InAlGa₂As₂P₂ (space group Pm, #6) by r²SCAN0 (remark: doubtful: it includes the strain energy of another functional's geometry) => alloy formation enthalpy from the Pmm2 parent compounds InGa₃As₂P₂ and InAl₃As₂P₂ -0.263 meV atom⁻¹